DFT results

palmierite-type Ba3Nb2O8 (space group R-3m) (compare: mixture) was studied in RPBE against the same mixture relaxed again, where its energy above the competing-phase mixture (RPBE) equals -49 meV per atom. Within RPBE against the same mixture relaxed again, Ca3AuN (space group Pm-3m) (compare: mixture) is found to have an energy above the competing-phase mixture (RPBE) of 23 meV per atom. Within RPBE against the same mixture relaxed again, Ge2 Pt1 Tm1 (space group Immm, No. 71) (compare: mixture) is found to have an energy above the competing-phase mixture (RPBE) of 37 meV per atom. ScHf3N4 (space group Pm-3m) (compare: mixture) was studied in RPBE against the same mixture relaxed again, where its energy above the competing-phase mixture (RPBE) equals 1 meV per atom. AlB2-type MnB2 (space group P6/mmm) (compare: mixture) was studied in RPBE against the same mixture relaxed again, where its energy above the competing-phase mixture (RPBE) equals 62 meV per atom. Within RPBE against the same mixture relaxed again, Pt1 S1 Sb1 (space group P2_13, No. 198) (compare: mixture) is found to have an energy above the competing-phase mixture (RPBE) of 41 meV per atom. Ca3 Pt7 Si4 (space group C2/m, No. 12) (compare: mixture) was studied in RPBE against the same mixture relaxed again, where its energy above the competing-phase mixture (RPBE) equals 47 meV per atom.